1. gas-phase reaction GaBr3 + HF → GaFBr2 + HBr: r2SCAN-D4//PBE0-D3(BJ) (remark: not checked against measurements; the saddle lies below the separated products; the barrier from the reactants' complex may be much higher) one-step enthalpic barrier at 298 K, measured from the isolated reactants 4.8 kJ mol⁻¹